DSH gives 2H-copper aluminum dioxide a theoretical band gap of 4.23 eV. rVV10 gives C2F6S in P2_1/m, #11 (under an applied pressure of 1 GPa) a volume of 12.7 Å³ per atom. DD-r2SCANH predicts that ordered SrS0.25Se0.75 in Pmmm, #47 has a theoretical band gap of 3.92 eV. LDA predicts that intermetallic TaCrIr10 in C2/m, #12 (remark: doubtful: it includes the strain energy of another functional's geometry) has an energy of formation of -0.25 eV per atom. HISS gives Pt2AgGa2 in P-3m1 a density of states within about 0.2 eV of the Fermi level of 0.267 states/eV per atom. PBEsol gives lead tin zinc telluride (Pb2SnZnTe4) in Pm, #6 a volume of 36.1 Å³ per atom. PET-OMAD-S (machine-learned potential) gives KRbLi2ZrTe4 in P2 an energy of formation of -0.98 eV per atom. MACE-MPA-0 (machine-learned potential) gives magnesium iron oxide (MgFeO2) in I4_1/amd, #141 (remark: doubtful: it relaxed to a cell whose proportions differ from the given one's by over 8%; without LO-TO splitting) a top optical phonon of 445 cm⁻¹. r2SCAN predicts that cadmium mercury zinc sulfide (CdHgZn2S4) in Cm, #8 (under an applied pressure of 4 GPa) has a lowest optical phonon at the zone centre (negative if imaginary) of 17.18 cm⁻¹. Stillinger-Weber (force field) predicts that Cd3Hg5S6Se2 in P3m1, #156 has a bulk modulus of 62 GPa. PBEsol gives intermetallic VNi5 in F-43m, #216 a volume of 11.0 Å³ per atom. PBEsol predicts that cobalt platinum bromide (CoPtBr6) in R-3, #148 has an elastic constant C44 of 29.18 GPa, a largest spin moment on one atom of 2.177 μB, a Poisson's ratio (Hill average) of 0.244, a longitudinal speed of sound in a polycrystal of 3.212 km/s, a transverse speed of sound in a polycrystal of 1.869 km/s and an elastic Debye temperature of 215.2 K. r2SCAN predicts that intermetallic SrPd2In in R-3m, #166 has a lattice constant a of 4.629 Å, a lattice constant c of 15.51 Å, a density of 7.189 g/cm³ and a mean distance to the nearest neighbour of 2.806 Å. PBEsol gives rubidium iodide (RbI2) in I4/mmm, #139 an energy of formation of -1.22 eV per atom. mBEEF gives intermetallic Y3PdZn2 in P4/mmm, #123 a density of states within about 0.2 eV of the Fermi level of 0.638 states/eV per atom. PET-OMat-S (machine-learned potential) predicts that BaSrAu4 in P6/mmm has a lowest optical phonon at the zone centre (negative if imaginary) of 37.31 cm⁻¹.